Simulation summary

Calculations on TaNb2ReS8 (space group P2/m) with r2SCAN+D3(BJ) yield a density of states N(E) averaged over approximately EF ± 0.4 eV of 0.464 states/eV per atom.
Calculations on Pt2PdNiSi4 (space group Pm) with PET-OMat-S (machine-learned potential) yield an E_form of -0.57 eV/atom.
With HSE06@PBE, we obtain for hexagonal Na3Sb (space group P63/mmc) (at 1.5 GPa) a calculated bandgap of 1.22 eV. When Na3Sb (α, P63/mmc) at ambient pressure is measured, the band gap is 1.1 eV.
With PET-OMat-S (machine-learned potential), we obtain for MnCoPtNi (space group Pmmm) (remark: without LO-TO splitting) a highest optical phonon frequency at Γ of 244 1/cm.
Calculations on HfSSe (space group P-3m1) (at 4 GPa) with PET-OMat-S+D3(BJ) (machine-learned potential) (remark: without LO-TO splitting) yield a highest optical phonon frequency at Γ of 336 1/cm.
With DFT (PBE), we obtain for Ge2STe (space group Pm) a calculated min. direct gap of 0.450 eV.
Calculations on WMo2Al (space group Ama2) (+1.2% uniaxial strain along [001]) with r2SCAN meta-GGA yield an a of 4.924 Å, a b-axis length of 6.997 Å, a lattice constant c of 7.113 Å, a calculated density of 10.91 g/cm³, a mean nearest-neighbour distance of 2.550 Å and a minimum distance from Al to its nearest neighbors of 2.757 Å.
With PBE+D3(BJ), we obtain for NbWS2Se2 (space group P3m1) (-1.6% biaxial strain in the (0001) plane) a density of states N(E) averaged over approximately EF ± 0.2 eV of 0.455 states/eV per atom, a strain energy of 7.863 meV per atom and a mean in-plane stress σ∥ (positive = tensile) of -4.038 GPa.